Calculated properties

F substituting for N (site 1 of 3) in Ti6CN5 (P-1) (1 in 10) was studied in r2SCAN meta-GGA, where its lattice constant a equals 3.021 Å, its b-axis lattice constant equals 5.236 Å, its lattice parameter c equals 7.987 Å, its doped-site bond distance d_avg, averaged over the 6 nearest neighbours equals 2.293 Å and its relative change in volume per atom equals 1.676 %.

PbBr2 (P3m1) was studied in r2SCAN+rVV10, where its lattice constant a equals 4.409 Å, its lattice parameter c equals 18.78 Å, its mass per unit volume equals 5.781 g/cm³, its average distance from each atom to its closest neighbor equals 3.042 Å and its mean layer spacing equals 6.261 Å. When PbBr2 (Pnma) is measured, the density is 6.66 g/cm³ (given as specific gravity).

Within PBE+D3(BJ), a S_Te center in Sb₃TeSe₂ (No. 164) (1/8 substitution) is found to have a lattice constant a of 4.149 Å, a lattice parameter c of 22.39 Å, a doped-site bond distance d_avg, averaged over the 6 nearest neighbours of 3.002 Å and a relative change in volume per atom of -0.929 %.

A Sb_Se center (next to 3 W) in SnWSe₄ (No. 187) (x_Sb = 25%) was studied in rev-vdW-DF2, where its lattice constant a equals 3.667 Å, its lattice parameter c equals 12.08 Å and its doped-site bond distance d_avg, averaged over the 3 nearest neighbours equals 2.771 Å.

Within DFT (PBEsol), a Ge_Si center in D88 pentatitanium trisilicide (x_Ge = 8.33%) is found to have a lattice constant a of 7.412 Å, a lattice parameter c of 5.080 Å, a doped-site bond distance d_avg, averaged over the 11 nearest neighbours of 2.720 Å and a relative change in volume per atom of 0.350 %.

Within DFT (PBE), ZnK₆Se₄ (No. 186) is found to have a lattice constant a of 10.28 Å, a lattice parameter c of 8.016 Å, a mass per unit volume of 2.787 g/cm³, an average distance from each atom to its closest neighbor of 2.972 Å and an average distance d_avg from K to the 9 nearest atoms of 3.575 Å.

Si substituting for P in BaZrP2O8 (P-3m1) (1 in 6) was studied in DFT (PBEsol), where its lattice constant a equals 5.310 Å, its lattice parameter c equals 7.431 Å, its doped-site bond distance d_avg, averaged over the 4 nearest neighbours equals 1.627 Å and its relative change in volume per atom equals 0.485 %.

BiYO2Te (I4mm) was studied in DFT-LDA, where its lattice constant a equals 3.888 Å, its lattice parameter c equals 12.33 Å, its mass per unit volume equals 8.150 g/cm³, its average distance from each atom to its closest neighbor equals 2.461 Å and its minimum atomic pair distance r_min equals 2.231 Å.

Within r2SCAN meta-GGA, a Zr_Nb center in niobium phosphide (No. 109) (1/18 substitution) is found to have a lattice constant a of 3.346 Å, a lattice parameter c of 11.52 Å, a doped-site bond distance d_avg, averaged over the 6 nearest neighbours of 2.598 Å and a relative change in volume per atom of 0.949 %.

Within DFT (PBEsol), Sn substituting for In (site 3 of 3) in In3Al3P5As (P3m1) (1 in 12) is found to have a lattice constant a of 4.020 Å, a lattice parameter c of 19.97 Å, a doped-site bond distance d_avg, averaged over the 4 nearest neighbours of 2.581 Å and a relative change in volume per atom of 0.253 %.

A Ru_Ti center in a sheet of titanium tribromide (1/8 substitution) was studied in DFT (PBEsol), where its lattice constant a equals 6.235 Å, its thickness t measured between outermost atomic centres equals 3.308 Å, its doped-site bond distance d_avg, averaged over the 6 nearest neighbours equals 2.497 Å and its areal strain based on area per atom equals -1.173 %.

Within DFT (PBEsol), BiSbS3 (C2) is found to have a lattice constant a of 9.876 Å, a b-axis lattice constant of 7.457 Å and a lattice parameter c of 6.900 Å.

MgCd₂S₃ (No. 156) was studied in DFT (PBEsol), where its lattice constant a equals 4.086 Å and its lattice parameter c equals 9.973 Å.

Within DFT (PBEsol), B substituting for Si in PbSiGe2 (P-4m2) (1 in 8) is found to have a lattice constant a of 4.097 Å, a lattice parameter c of 5.999 Å, a doped-site bond distance d_avg, averaged over the 4 nearest neighbours of 2.149 Å and a relative change in volume per atom of -2.670 %.

ZrNiSi2 (Pmn21) was studied in DFT (PBE), where its lattice constant a equals 3.877 Å, its b-axis lattice constant equals 5.718 Å, its lattice parameter c equals 5.229 Å, its mass per unit volume equals 5.905 g/cm³, its average distance from each atom to its closest neighbor equals 2.465 Å and its minimum atomic pair distance r_min equals 2.365 Å.

Within DFT (PBE), an Al_Ge center (site 1 of 3) in Ge₃Si₇ (No. 8) (1/9 substitution) is found to have a lattice constant a of 13.07 Å, a b-axis lattice constant of 3.918 Å, a lattice parameter c of 9.633 Å, a doped-site bond distance d_avg, averaged over the 4 nearest neighbours of 2.451 Å and a relative change in volume per atom of 0.418 %.